Compound & Symmetry & System & Theory & Remark & Result \\
\hline
α-Al$_{2}$O$_{3}$ & R-3c, rhombohedral & Ti–H defect pair (Ti$_\text{Al}$–H$_\text{i}$) & HSE06 & - & binding energy (positive if they attract) (Fermi level at the valence band's top) -0.40 eV; binding energy (positive if they attract) (Fermi level at mid-gap) 0.11 eV; binding energy (positive if they attract) (Fermi level at the conduction band's bottom) 0.45 eV; binding energy (positive if they attract) (between neutral defects) 2.01 eV \\
Tb$_{3}$ONSe$_{2}$ & C2/m, monoclinic & missing Se atom (VSe), site 4i at 0.37 0 0.53 & r2SCAN with HSE06 band edges & further charges may be stable & unpaired electrons (charge +2) 0.00; unpaired electrons (charge +1) 1; unpaired electrons (charge 0) 0.00 \\
2H-WSe$_{2}$ & - & In at the W position (InW) & HSE06 & further charges may be stable & transition level above valence band (0/-1) 0.66 eV; transition level below conduction band (0/-1) 0.87 eV \\
V$_{2}$O$_{3}$ & Iba2, orthorhombic & (011)-oriented surface, O-terminated, with VO, O and 2 V beneath, from the bulk band edges & r2SCAN+U & - & electron affinity 3.34 eV \\
Zn$_{3}$O(SO$_{4}$)$_{2}$ & P2$_{1}$/m, monoclinic & Li at the Zn position (LiZn), site 2e at 0.37 0.25 0.26 & HSE06 & further charges may be stable & transition level above valence band (0/-1) 0.66 eV; transition level below conduction band (0/-1) 4.96 eV \\
Ni5Ge3 & C2/c & (001) surface, ending in Ni over Ni and Ge & r2SCAN & - & work function 4.69 eV \\
CaC2 & I4/mmm & Al on C's site, in the growth that favours it most & r2SCAN with HSE06 band edges & further charges may be stable & formation energy with Fermi level at valence band top (charge +3) -5.39 eV \\
DyOF & R-3m & Tm on Dy's site, in the growth that favours it most & r2SCAN with HSE06 band edges & further charges may be stable & formation energy with Fermi level in mid gap 0.06 eV \\
C54 TiGe$_{2}$ & Fddd, orthorhombic & (001)-oriented surface, TiGe$_{2}$-terminated, with TiGe$_{2}$ beneath & r2SCAN & - & outer atoms move out from slab middle (Ti) -0.05 Å; outer atoms move out from slab middle (Ge) 0.14 Å \\
Ta2Si & I4/mcm & (110) surface, ending in Ta over 2 Si & r2SCAN & - & work function 4.01 eV \\
Lu$_{1.792}$In$_{0.208}$O$_{3}$ & Ia-3, cubic & random substitutional alloy & r2SCAN & - & energy of formation -3.64 eV per atom \\
wurtzite GaN & P63mc & Li on Ga's site next to Li on Ga's site & HSE06 & Li_Ga–Li_Ga(-4) may not be converged & transition level above valence band (-3/-4) 2.85 eV; transition level below conduction band (-3/-4) 0.35 eV \\